Br6SrTh (Pmma), Sr-on-Th antisite (Sr(Th)), in the growth that favours it most; r2SCAN+rVV10 with HSE06 band edges (remark: further charges may be stable); formation energy (E_F = E_g/2) 0.77 eV
S3Sr2Zn (Pnma), Zn-on-S antisite (Zn(S)), site 4c at 0.01 0.25 0.4; r2SCAN with HSE06 band edges; ZPL energy for electron capture by the +2 charge state 1.93 eV; lattice reorganization energy λ (e⁻ capture, initial q = +2) 0.70 eV; average vibrational quantum for electron capture by a centre of charge +2 24 meV; lower-bound Huang-Rhys factor for capture of an electron by the defect with charge +2 28.5; classical NMP barrier (e⁻ capture, initial charge state +2) 0.55 eV; PL peak position for radiative electron capture by the +2 charge state 1.23 eV